DFT results

crystal; symmetry; theory; mean atomic volume [Å^3/atom]
Hf5 O2 Zn2 Zr1; Amm2, No. 38; PET-OMAD-S (machine-learned potential); 15.9
Mg3PbSe2Te2; Fmm2; PET-OMat-S (machine-learned potential); 33.4